First-principles data

CH2CH2OH adsorbate on Ru(0001) predosed with 1.3 dmbd per square nanometre (1.59 nm² cell, dmbd: 2,3-dimethylbutadiene) was studied in RPBE//rev-vdW-DF2 (remark: the same calculation in rev-vdW-DF2 missed its lab check on clean surfaces; the clean surface's cell may differ in width), where its E_ads − E_ads(clean surface), positive if weaker equals 0.21 eV.
Within RPBE//rev-vdW-DF2, HCO on Mo(110) with 1.7 preadsorbed C6H6 per nm² (A = 1.75 nm²) (remark: the same calculation in rev-vdW-DF2 missed its lab check on clean surfaces; the clean surface's cell may differ in width) is found to have an E_ads − E_ads(clean surface), positive if weaker of 0.06 eV.